First-principles data

* Nb2Ta2GeSi in P4mm: HSE06 hybrid DFT electronic DOS in a window of about ±0.2 eV centered on the Fermi energy 0.381 states/eV per atom
* Mn4Pd3Pt in P4/mmm: AM05 (remark: not the ground state) electronic DOS in a window of about ±0.2 eV centered on the Fermi energy 0.431 states/eV per atom, largest local spin magnetic moment μ_spin 3.905 μB
* TiMoCu in P4/nmm, +1.5% (100) biaxial strain: TASK electronic DOS in a window of about ±0.2 eV centered on the Fermi energy 0.458 states/eV per atom
* Ti2NiAg in P4/mmm, fixed Sc2NiAg cell: WC electronic DOS in a window of about ±0.2 eV centered on the Fermi energy 1.605 states/eV per atom, average Fermi velocity 1.865 10⁵ m/s, near-E_F spin polarization 33.93 %, largest local spin magnetic moment μ_spin 0.525 μB